Computed values

We ran hybrid DFT (HSE06) on a (110) slab of Ga1 Ni1 O3 (space group R3̄) (t_film = 8.0 Å) and found that its VBM depth below vacuum is 8.62 eV.